amorphous SiO2 with 4.1 OH per nm², 1-hexene adsorbed, 1.45 nm² cell
functional: optB88-vdW//r²SCAN+rVV10
remark: not checked against measurements; one patch of a glass that a learned potential made; the slab has a lower form
molecular adsorption energy (negative if bound): -0.98 eV

OH-terminated a-WO₃ (4.1 OH/nm²) as a model for tungsten native oxide, HfCl4 adsorbed, 1.46 nm² supercell
functional: optB88-vdW//r²SCAN+rVV10
remark: not checked against measurements; one patch of a glass that a learned potential made
molecular adsorption energy (negative if bound): -1.22 eV

clean ruthenium (0001) surface, tetrakis(dimethylamido)hafnium adsorbed on a full inhibitor layer of butylamine (bound by BuNH2 → C4H10N* + ½ H2; 2.5 per nm²), 1.57 nm² supercell
functional: rev-vdW-DF2//r²SCAN+rVV10
remark: not checked against measurements
molecular adsorption energy (negative if bound): -0.83 eV

clean molybdenum (110) surface, tricarbonyl(trimethylenemethane)ruthenium adsorbed on a full inhibitor layer of pyridine (bound by pyridine → C5H4N* + ½ H2; 4.6 per nm²), 1.54 nm² supercell
functional: optB88-vdW//r²SCAN+rVV10
remark: not checked against measurements
molecular adsorption energy (negative if bound): -0.62 eV

clean cobalt (0001) surface, bis(ethylcyclopentadienyl)ruthenium adsorbed on a full inhibitor layer of 3-hexyne (bound by hexyne → C6H9* + ½ H2; 3.4 per nm²), 1.47 nm² supercell
functional: rev-vdW-DF2//r²SCAN+rVV10
remark: not checked against measurements
molecular adsorption energy (negative if bound): -0.63 eV

clean tungsten (110) surface, MoCl5 adsorbed on a full inhibitor layer of 2,2,6,6-tetramethyl-3,5-heptanedione (enol) (bound by Hthd → C11H19O2* + ½ H2; 1.3 per nm²), 1.48 nm² supercell
functional: optB88-vdW//r²SCAN+rVV10
remark: not checked against measurements
molecular adsorption energy (negative if bound): -2.56 eV

amorphous Al2O3 with 7.2 OH per nm², Mo(CO)6 adsorbed on a full inhibitor layer of HCOOH (bound by HCOOH + OH* → CHO2* + H2O; 4.5 per nm²), 1.11 nm² cell
functional: rev-vdW-DF2//r²SCAN+rVV10
remark: not checked against measurements; one patch of a glass that a learned potential made; the slab has a lower form
molecular adsorption energy (negative if bound): -0.42 eV

bare amorphous HfO2, MoCl5 adsorbed on a full inhibitor layer of aniline (bound by aniline → C6H6N* + H*; 1.7 per nm²), less one molecule per cell,, 1.19 nm² cell
functional: rev-vdW-DF2//r²SCAN+rVV10
remark: not checked against measurements; includes a rearrangement of the surface; one patch of a glass that a learned potential made; the reference layer relaxed to a lower form
molecular adsorption energy (negative if bound): -2.51 eV